Relaxed structures from a DFT study of B on Al's site next to B on Al's site in AlN (P63mc)

They can include metastable forms, forms that only their symmetry keeps from distorting, and reference structures, such as a clean host or a free molecule. Many lattices were held, and may come from another functional. Learned potentials proposed many of the starting structures, and made any amorphous part.

A supercell with the defect (78 Al, 2 B and 80 N atoms, charge -1, net moment 1 μB), relaxed in HSE06:
160
Lattice="-12.4285 0 0 6.2142 -5.3817 9.9579 -1.5536 13.4542 0" pbc="T T T"
Al -9.333 1.608 0.008
Al -12.47 1.711 0.039
Al -10.875 4.428 0.002
Al -9.31 7.144 0.003
Al -4.642 9.889 0.002
Al -1.484 9.932 0.006
Al -6.218 12.577 0.009
Al -3.06 12.628 0.04
B -13.044 12.903 0.236
N -7.747 -0.899 1.682
N -10.978 -0.845 1.71
N -4.661 -0.891 1.91
N -1.597 -0.893 1.941
N -9.335 1.763 1.902
N -6.214 1.79 1.899
N -3.117 1.806 1.906
N -0.032 1.824 1.939
N -10.874 4.475 1.906
N -7.772 4.468 1.9
N -4.667 4.484 1.893
N -1.56 4.495 1.898
N -9.317 7.163 1.904
N -6.216 7.171 1.891
N -3.103 7.183 1.89
N 0.008 7.177 1.891
N -10.873 9.86 1.88
N -7.766 9.86 1.895
N -4.663 9.864 1.901
N -1.549 9.879 1.9
Al -10.902 11.706 2.251
Al -7.766 0.858 2.422
Al -7.793 11.667 2.423
Al -10.911 0.901 2.468
Al -4.663 0.897 2.495
Al -1.57 0.902 2.51
Al -9.323 3.564 2.482
Al -6.215 3.58 2.491
Al -3.111 3.598 2.497
Al -0.011 3.604 2.504
Al -10.871 6.274 2.49
Al -7.764 6.268 2.49
Al -4.659 6.28 2.478
Al -1.548 6.288 2.481
Al -9.322 8.97 2.475
Al -6.216 8.965 2.486
Al -3.105 8.979 2.481
Al 0.007 8.977 2.473
Al -4.683 11.651 2.506
Al -1.578 11.676 2.471
N -9.341 -1.762 4.257
N -6.234 -1.795 4.35
N -7.766 0.882 4.346
N -3.122 -1.813 4.412
N -0.003 -1.793 4.378
N -4.661 0.893 4.396
N -1.564 0.896 4.409
N 1.543 0.894 4.374
N -9.316 3.584 4.39
N -6.209 3.589 4.397
N -3.105 3.594 4.401
N -0.002 3.599 4.408
N -7.757 6.277 4.391
N -4.652 6.276 4.371
N -1.543 6.282 4.377
N 1.56 6.28 4.395
N -9.322 8.969 4.38
N -6.213 8.957 4.39
N -3.111 8.973 4.379
N -0.006 8.968 4.378
Al -7.789 -0.908 4.937
Al 1.547 9.897 4.912
Al -4.679 -0.908 4.974
Al -1.565 -0.906 4.98
Al 1.555 -0.9 4.952
Al -9.318 1.783 4.955
Al -6.22 1.788 4.968
Al -3.114 1.798 4.991
Al -0.006 1.797 4.978
Al -7.763 4.49 4.992
Al -4.656 4.498 5.003
Al -1.554 4.501 5
Al 1.561 4.487 4.988
Al -9.31 7.176 4.985
Al -6.194 7.163 4.997
Al -3.101 7.175 4.967
Al 0.004 7.177 4.988
Al -4.665 9.844 5.005
Al -7.765 9.862 4.967
Al -1.561 9.861 4.976
N 3.099 -3.569 6.827
N -3.081 7.174 6.833
N -6.199 -3.609 6.876
N -3.11 -3.632 6.921
N -0.013 -3.602 6.884
N -7.77 -0.907 6.853
N -4.666 -0.918 6.882
N -1.564 -0.916 6.884
N 1.549 -0.9 6.862
N -6.211 1.795 6.876
N -3.107 1.788 6.886
N -0.002 1.796 6.883
N 3.114 1.795 6.867
N -7.755 4.503 6.9
N -4.645 4.499 6.9
N -1.548 4.502 6.904
N 1.567 4.489 6.888
N -6.162 7.145 6.89
N -9.293 7.174 6.889
N 0.008 7.171 6.894
Al 3.092 8.981 7.447
Al -6.219 -1.82 7.474
Al -3.114 -1.835 7.481
Al -0.005 -1.811 7.465
Al 3.103 -1.793 7.458
Al -7.761 0.892 7.458
Al -4.659 0.882 7.468
Al -1.555 0.883 7.469
Al 1.556 0.898 7.459
Al -6.193 3.602 7.474
Al -3.099 3.588 7.488
Al 0.005 3.599 7.475
Al 3.125 3.598 7.472
Al -7.711 6.308 7.515
Al -1.575 6.305 7.521
Al 1.573 6.289 7.488
Al -6.22 8.902 7.519
Al -3.101 8.907 7.51
Al 0.006 8.973 7.458
Al -4.584 6.304 7.587
N 4.594 -4.448 9.331
N -4.725 -4.657 9.434
N -1.534 -4.71 9.426
N 1.556 -4.475 9.359
N -3.114 -1.907 9.384
N -6.221 -1.84 9.376
N -0.012 -1.839 9.366
N 3.098 -1.775 9.358
N -4.651 0.857 9.37
N -1.547 0.853 9.37
N 1.557 0.906 9.361
N 4.677 0.903 9.36
N -3.067 3.533 9.375
N -6.161 3.622 9.37
N 0.005 3.612 9.373
N 3.15 3.627 9.374
N -4.236 6.28 9.41
N 1.578 6.303 9.386
N -7.653 6.39 9.433
N -1.622 6.372 9.44
Al -6.188 1.809 9.948
Al -0.007 1.801 9.949
Al 3.124 1.813 9.948
Al -4.571 4.545 9.936
Al -0.024 -3.66 9.956
Al 3.082 -3.566 9.957
Al -1.568 -0.952 9.956
Al 1.537 -0.901 9.951
Al 4.667 -0.902 9.954
Al -1.573 4.524 9.953
B -3.073 7.102 9.951
